Simulation summary

Si(100)-(2×1), with one H on each dimer atom, band of the rock of CH3 bonded to C (mixed with the rock of CH2 bonded to two C; rock of CH2 bonded to C and Si; one mode per cell) at the reacting site after the step Si-H* + Si(nPr)Cl3 → Si-Si(nPr)Cl2* + HCl, 1.2 nm² cell | PBEsol (remark: not checked against measurements; the product may have lower forms; rough, from few k-points) | integrated IR absorption intensity per cell, summed over both in-plane polarisations: 9.5 km/mol
α-cristobalite SiO2(101) with 4.9 single silanols per nm², band of the antisymmetric Si-C stretch of CH3 bonded to Si (mixed with the rock of CH3 bonded to Si; skeletal bend at Si bonded to two C, N and O; one mode per cell) at the reacting site after the step O-H* + SiMe3(NC4H8) → O-SiMe2(NC4H8)* + CH4, 1.6 nm² cell | PBEsol (remark: not checked against measurements; the product may have lower forms) | IR band intensity per simulation cell (electric field along the surface normal): 2.2 km/mol
amorphous Si₃N₄ with surface NH₂ (4.3 nm⁻²) and NH (4.3 nm⁻²), band of the antisymmetric N-H stretch of hydrogen-bonded NH2 bonded to Si (one mode per cell) at the reacting site before the step N-H* + SiMe3(NMe2) → N-SiMe3* + HNMe2, simulation cell of 1.2 nm² | rev-vdW-DF2 (remark: not checked against measurements; one small patch, and a learned potential made the glass) | IR band intensity per simulation cell (electric field along the surface normal): 0.9 km/mol
surface-hydroxylated α-Al₂O₃(0001) with bridge-bonded OH at an areal density of 15.3 nm⁻², band of the O-H stretch of OH bonded to two Al (2 modes per cell) at the reacting site after the step O-SiMe3* + ZnEt2 → O-ZnEt* + SiMe3Et (earlier: SiMe3(NMe2) binds at O-H and loses NMe2 as HNMe2), simulation cell of 1.4 nm² | PBEsol (remark: not checked against measurements; another conformer than in r2SCAN+rVV10; the product may have lower forms; rough, from few k-points) | integrated IR absorption intensity per cell, summed over both in-plane polarisations: 6.6 km/mol
a-InGaZnO₄ surface at a coverage of 6.9 OH/nm², band of the rock of CH3 bonded to N (the 2nd highest in wavenumber of 4 such; one mode per cell) at the reacting site before the step O-H* + O-SiMe2(NMe2)* → (O)2SiMe2* + HNMe2 (earlier: SiMe2(NMe2)2 binds at O-H and loses NMe2 as HNMe2), simulation cell of 1.2 nm² | r2SCAN+rVV10 (remark: not checked against measurements; one small patch, and a learned potential made the glass) | IR band intensity per simulation cell (electric field along the surface normal): 2.2 km/mol